formula	space group	method	transverse sound velocity vt of the polycrystalline aggregate [km/s]	elastic Debye temperature θD [K]
Mg4SeO3	Pm-3m, #221	PBEsol+D3	4.726	668.4
Sn2Si2CGe3	Amm2, #38	hybrid DFT (HSE06)	2.975	354.2
Mg3Hf2TiZr3Pd3	Cmm2	PET-OMat-S (machine-learned potential)	2.129	262.0
Tl4NaBr3I2	C2/m, #12	DFT (PBEsol)	1.025	103.4
ordered HgS0.75Te0.125Se0.125	Pm, #6	Stillinger-Weber (force field)	1.666	187.1
Co4IrNi3	C222, #21	PET-OMat-S (machine-learned potential)	2.970	437.1
ordered Sr0.5Ca0.5SnTe0.5S1.5	Pm, #6	PET-OMat-S (machine-learned potential)	2.024	217.8
ordered ThSi0.75Ge0.25Se	C2/m, #12	DFT (PBEsol)	2.604	303.4